Simulation summary

Crystal	System	Functional	Remark	Result
amorphous InGaZnO$_4$	O atom (of a hydroxyl; neighbours Ga at 1.86 Å (which has 4 O), Ga at 1.91 Å (4 O); H at 1.046 Å; 1.05 Å from the defect) at an O vacancy holding two H (charge +2; as one H on metal and a hydroxyl; the missing O was bonded to 1 In, 1 Ga and 1 Zn; nearest metals Zn at 1.9 Å, Ga at 2.0 Å, In at 2.5 Å, Ga at 2.7 Å and Ga at 3.1 Å)	HSE06 on r²SCAN geometries	such values missed their lab check; a learned potential made the glass	C_Q(¹⁷O) 5.68 MHz; EFG asymmetry parameter η 0.46
amorphous In-Zn-O with In:Zn = 1:3	O atom (bonded to 4 Zn; 3.04 Å from the defect) at interstitial H (charge -1; as H on metal; nearest metals Zn at 1.6 Å, Zn at 1.7 Å, Zn at 2.6 Å, Zn at 2.6 Å and Zn at 2.8 Å)	HSE06 on r²SCAN geometries	such values missed their lab check; a learned potential made the glass; usually not the lowest form at this charge; includes a lasting rearrangement of the glass	C_Q(¹⁷O) -1.92 MHz
amorphous multicomponent oxide with In, Ga and Zn cations in a mole ratio of 1:3:6	O atom (bonded to 1 In, 1 Ga and 1 Zn; 3.36 Å from the defect) at an O vacancy (charge +2; the missing O was bonded to 2 In, 1 Ga and 1 Zn; nearest metals In at 2.0 Å, Zn at 2.2 Å, Ga at 2.3 Å, In at 2.7 Å and Zn at 3.3 Å)	HSE06 on r²SCAN geometries	such values missed their lab check; a learned potential made the glass; includes a lasting rearrangement of the glass	C_Q(¹⁷O) 4.53 MHz
amorphous In-Ga-O with In:Ga = 2:1	O atom (bonded to 3 In; 3.08 Å from the defect) at an O vacancy holding one H (charge +1; as H on metal; the missing O was bonded to 1 In and 2 Ga; nearest metals Ga at 2.1 Å, Ga at 2.5 Å, In at 3.1 Å, Ga at 3.2 Å and Ga at 3.6 Å)	HSE06 on r²SCAN geometries	such values missed their lab check; a learned potential made the glass	C_Q(¹⁷O) -2.44 MHz
amorphous In-Ga oxide (In:Ga = 3:1)	O atom (bonded to 3 In and 1 Ga; 3.37 Å from the defect) at interstitial H (charge -1; as a hydroxyl; nearest metals In at 2.5 Å, In at 2.5 Å, In at 2.8 Å, In at 3.0 Å and In at 3.1 Å)	LAK on r²SCAN geometries	such values missed their lab check; a learned potential made the glass; it may ionize in a larger cell; metals trap two of the electrons, and in HSE06 such forms are almost never as stable as charge +1; includes a lasting rearrangement of the glass	C_Q(¹⁷O) -3.78 MHz
amorphous multicomponent oxide with In, Ga and Zn cations in a mole ratio of 1:2:1	O atom (bonded to 1 In and 2 Ga; 3.36 Å from the defect) at an O vacancy (charge 0; the missing O was bonded to 3 Ga; nearest metals Ga at 1.5 Å, Ga at 1.7 Å, Ga at 2.6 Å, Ga at 3.4 Å and Zn at 3.4 Å)	HSE06 on r²SCAN geometries	such values missed their lab check; a learned potential made the glass	C_Q(¹⁷O) 4.91 MHz
amorphous In-Ga-Zn oxide (In:Ga:Zn = 1:1:2)	O atom (bonded to 2 Ga and 1 Zn; 3.70 Å from the defect) at an O vacancy holding one H (charge -1; as H on metal; the missing O was bonded to 1 In, 1 Ga and 2 Zn; nearest metals In at 1.7 Å, In at 2.1 Å, Zn at 2.2 Å, Ga at 2.7 Å and Zn at 3.2 Å)	HSE06 on r²SCAN geometries	such values missed their lab check; a learned potential made the glass; metals trap two of the electrons, and in HSE06 such forms are almost never as stable as charge +1; includes a lasting rearrangement of the glass	C_Q(¹⁷O) 4.44 MHz
amorphous multicomponent oxide with In, Ga and Zn cations in a mole ratio of 3:1:1	O atom (bonded to 4 Zn; 3.02 Å from the defect) at an O vacancy (charge 0; the missing O was bonded to 1 In and 3 Zn; nearest metals In at 1.2 Å, Zn at 2.0 Å, Zn at 2.4 Å, Zn at 2.8 Å and Zn at 3.3 Å)	HSE06 on r²SCAN geometries	such values missed their lab check; a learned potential made the glass; the sign means little, as η is near 1	C_Q(¹⁷O) -0.93 MHz
amorphous In-Ga-Zn oxide (In:Ga:Zn = 2:2:1)	O atom (bonded to 3 In and 1 Ga at 1.87 to 2.41 Å), defect-free, quenched sample 8	LAK on r²SCAN geometries	such values missed their lab check; a learned potential made the glass	C_Q(¹⁷O) 2.18 MHz
amorphous multicomponent oxide with In, Ga and Zn cations in a mole ratio of 5:1:6	O atom (bonded to 3 In and 1 Zn; 3.02 Å from the defect) at an O vacancy holding two H (charge +2; as one H on metal and a hydroxyl; the missing O was bonded to 2 In and 1 Ga; nearest metals Ga at 1.7 Å, In at 2.1 Å, Zn at 3.2 Å, In at 3.3 Å and Zn at 3.4 Å)	HSE06 on r²SCAN geometries	such values missed their lab check; a learned potential made the glass; the sign means little, as η is near 1	C_Q(¹⁷O) -2.79 MHz
amorphous multicomponent oxide with In, Ga and Zn cations in a mole ratio of 2:1:1	O atom (bonded to 1 In, 1 Ga and 1 Zn; 3.90 Å from the defect) at interstitial H (charge +1; as a hydroxyl; nearest metals In at 2.6 Å, In at 2.8 Å, Ga at 2.8 Å, In at 2.9 Å and Ga at 3.1 Å)	r2SCAN	such values missed their lab check; a learned potential made the glass	C_Q(¹⁷O) 5.21 MHz; EFG asymmetry parameter η 0.16
amorphous In-Ga-Zn oxide (In:Ga:Zn = 1:4:1)	O atom (bonded to 1 In and 2 Ga; 2.94 Å from the defect) at an O vacancy (charge +2; the missing O was bonded to 3 Ga; nearest metals Ga at 1.8 Å, Ga at 2.1 Å, Ga at 2.3 Å, In at 2.8 Å and Ga at 3.3 Å)	r2SCAN	such values missed their lab check; a learned potential made the glass; includes a lasting rearrangement of the glass	C_Q(¹⁷O) 5.93 MHz; EFG asymmetry parameter η 0.31
amorphous multicomponent oxide with In, Ga and Zn cations in a mole ratio of 4:2:3	O atom (bonded to 2 In, 1 Ga and 1 Zn at 1.94 to 2.20 Å), defect-free, quenched sample 4	r2SCAN	such values missed their lab check; a learned potential made the glass	C_Q(¹⁷O) 1.51 MHz; EFG asymmetry parameter η 0.53
amorphous Ga-Zn-O with Ga:Zn = 5:1	O atom (bonded to 3 Ga; 3.54 Å from the defect) at interstitial H (charge -1; as a hydroxyl; nearest metals Zn at 2.4 Å, Ga at 2.4 Å, Ga at 2.9 Å, Ga at 3.1 Å and Ga at 3.6 Å)	HSE06 on r²SCAN geometries	such values missed their lab check; a learned potential made the glass; metals trap two of the electrons, and in HSE06 such forms are almost never as stable as charge +1; includes a lasting rearrangement of the glass	C_Q(¹⁷O) 6.18 MHz
amorphous In-Ga-Zn oxide (In:Ga:Zn = 2:1:3)	O atom (bonded to 2 In and 1 Zn; to 3 In and 1 Zn without the defect; 3.72 Å from the defect) at interstitial H (charge -1; as a hydroxyl; nearest metals Zn at 2.4 Å, Zn at 2.6 Å, In at 2.7 Å, In at 2.7 Å and Zn at 2.8 Å)	r2SCAN	such values missed their lab check; a learned potential made the glass; it may ionize in a larger cell; metals trap two of the electrons, and in HSE06 such forms are almost never as stable as charge +1; includes a lasting rearrangement of the glass	C_Q(¹⁷O) 3.97 MHz; EFG asymmetry parameter η 0.74
amorphous In-Ga oxide (In:Ga = 1:1)	O atom (neighbours Ga at 1.93 Å (which has 3 O), Ga at 1.93 Å (6 O), In at 2.19 Å (6 O); 3.29 Å from the defect) at an O vacancy holding one H (charge -1; as H on metal; the missing O was bonded to 3 In and 1 Ga; nearest metals Ga at 1.7 Å, In at 1.8 Å, In at 2.5 Å, Ga at 3.6 Å and Ga at 3.7 Å)	r2SCAN	such values missed their lab check; a learned potential made the glass; metals trap two of the electrons, and in HSE06 such forms are almost never as stable as charge +1	C_Q(¹⁷O) -2.29 MHz; EFG asymmetry parameter η 0.86
amorphous Ga2O3	O atom (bonded to 3 Ga at 1.84 to 1.94 Å) (the higher in coupling of 2 such), defect-free, quenched sample 4	r2SCAN	such values missed their lab check; a learned potential made the glass	C_Q(¹⁷O) 5.70 MHz; EFG asymmetry parameter η 0.24
amorphous multicomponent oxide with In, Ga and Zn cations in a mole ratio of 1:3:2	O atom (bonded to 1 In and 2 Ga at 1.84 to 2.21 Å), defect-free, quenched sample 7	HSE06 on r²SCAN geometries	such values missed their lab check; a learned potential made the glass	C_Q(¹⁷O) 4.99 MHz
amorphous multicomponent oxide with In, Ga and Zn cations in a mole ratio of 4:1:1	O atom (bonded to 2 In and 2 Zn; 2.66 Å from the defect) at interstitial H (charge +1; as a hydroxyl; nearest metals Zn at 2.4 Å, In at 2.5 Å, In at 2.6 Å, In at 2.7 Å and In at 2.7 Å)	HSE06 on r²SCAN geometries	such values missed their lab check; a learned potential made the glass	C_Q(¹⁷O) 2.55 MHz